With r2SCAN meta-GGA, we obtain for substitutional Ti on the Hf site in monoclinic hafnium oxide (N↑ − N↓ equivalent to 0 μB at q = 0 and 1 μB at q = -1) (remark: such values missed their lab check) an E<sub>rel</sub> (q = 0, from the q = -1 geometry) of 0.90 eV, a Huang–Rhys factor in charge state 0, starting from the geometry of charge state -1 of 16, an effective vibrational quantum ħΩ at charge 0 along the generalized coordinate Q between charge states 0 and -1 of 50 meV, an E<sub>rel</sub> (q = -1, from the q = 0 geometry) of 0.90 eV, a Huang–Rhys factor in charge state -1, starting from the geometry of charge state 0 of 16 and an effective vibrational quantum ħΩ at charge -1 along the generalized coordinate Q between charge states 0 and -1 of 47 meV.